Compound & Symmetry & Case & Functional & 589 nm reflectivity [%] & Refractive index at 589 nm & Optical extinction coefficient at a wavelength of 589 nm & Refractive index at 193 nm & Optical extinction coefficient at a wavelength of 193 nm \\
\hline
Sr2LuInTe4 & P2/m & pressurized to 1 GPa & PBEsol & 34.19 & 3.590 & 0.869 & 1.079 & 2.094 \\
Pb2Zn2SeTe3 & P-4m2 & pressurized to 1.5 GPa & PBEsol & 42.50 & 3.985 & 1.694 & 1.333 & 2.051 \\